Simulation summary

vacuum-separated Hf0.5Zr0.5O2 (010) slab containing 4 cation planes and constructed from the nonpolar orthorhombic structure (space group Pbcn), indices based on a 4.9 × 5.7 × 5.2 Å unit cell, layered Hf/Zr ordering, bare surfaces; r2SCAN+rVV10 (remark: not checked against measurements); σ_surf along the 4.95 Å cell vector (tension-positive convention) 1.17 N/m; surface stress ⊥ 4.95 Å cell edge (+ tensile, − compressive) 3.26 N/m; unsigned shear surface stress along the cell's 4.95 Å side 4.73 N/m